Simulation summary

formula; symmetry; method; computed electronic band gap [eV]; expt.
wurtzite AlSb; P6₃mc, #186; PBE0; 2.3; AlSb (F-43m): band gap 1.62 eV (300 K)
elpasolite F₆NaRb₂Y; -; vdW-DF-cx; 6.8; -